Computed values

compound	symmetry	system	theory	result
TiCo4Pt	F-43m, no. 216	(111) plane strained biaxially by -0.5%	SevenNet-l3i5 (machine-learned potential)	energy relative to the unstrained cell 0.509 meV/atom; mean in-plane stress, positive in tension -1.347 GPa
Cu6Si	P4/mmm, no. 123	-	DFT-PBEsol	volume 12.3 Å³/atom